{"compound": "Na10Ni7Al12O36", "space_group": "C2, No. 5", "method": "r2SCAN", "formation enthalpy [eV atom⁻¹]": -2.27}
{"compound": "YFeAsO6", "space_group": "P4_2/mmc, No. 131", "method": "r2SCAN+U+rVV10", "density ρ [g/cm³]": 5.04, "energy relative to competing phases [meV/atom]": 360, "DOS at E_F [per eV per atom]": 0.44}
{"compound": "Nb3Mn3ZnGeSi", "space_group": "P-6", "system": "(10-10) surface", "method": "r2SCAN", "surface energy σ [J m⁻²]": 2.06}
{"compound": "PNTe", "space_group": "P1, No. 1", "method": "r2SCAN+rVV10", "average volume per atom [A^3/atom]": 21.5}
{"compound": "CaMgBe4P4", "space_group": "I-4m2, No. 119", "method": "r2SCAN", "average volume per atom [A^3/atom]": 15.9}
{"compound": "W2SiO6", "space_group": "P2_1/c, No. 14", "method": "r2SCAN", "magnetic moment per atom [μB/atom]": 0.00}
{"compound": "Sr2NiN2", "space_group": "I4/mmm", "system": "double counting: following, bands: r2scan, kelvin: 600", "method": "r2SCAN+DMFT at 600 K", "percentage of magnetic-ion-derived states at the poorer edge of the DMFT gap E_g, reported as 0 if E_g is zero or set by a wide band [%]": 0.00}
{"compound": "Hf5TaAs3", "space_group": "Pnnm, No. 58", "method": "r2SCAN", "formation enthalpy [eV atom⁻¹]": -0.86}
{"compound": "PdTe7O15(11-1) slab", "space_group": "P1, No. 1", "method": "r2SCAN+rVV10", "surface energy σ [J m⁻²]": 0.50}
{"compound": "Nb2SeO6", "space_group": "P1, No. 1", "method": "r2SCAN+rVV10", "density ρ [g/cm³]": 4.87, "energy relative to competing phases [meV/atom]": 31, "E_coh [eV atom⁻¹]": 6.08}
{"compound": "NdYSc2O6", "space_group": "Ibca, No. 73", "method": "r2SCAN", "average volume per atom [A^3/atom]": 13.9}
{"compound": "VCoAl2", "space_group": "P4/mmm, No. 123", "method": "r2SCAN", "max. atomic moment [μB]": 0.50, "saturation magnetisation μ_0M_s [T]": 0.00, "magnitude of the spin polarization at the Fermi level [%]": 0.00, "ferromagnetic stabilization energy relative to the lowest competing magnetic order [meV per magnetic atom]": -5}